Simulation summary

According to DFT (r2SCAN), Ir2CoGa (space group P4/mmm) (remark: not the ground state; doubtful) has a frequency of the lowest Γ-point optical mode (negative values denote imaginary frequencies) of 80.37 cm-1.